Computed values

HSE06 run on Rb4Au7Sn2 [R-3m], r2SCAN structure finished: resistivity–mean free path product for transport along a, constant-λ approximation = 61.8 ×10⁻¹⁶ Ω m², ρλ along the c axis at constant λ = 33.3 ×10⁻¹⁶ Ω m², ratio λ/⟨σ⟩ of mean free path to direction-averaged conductivity (constant λ) = 48.1 ×10⁻¹⁶ Ω m²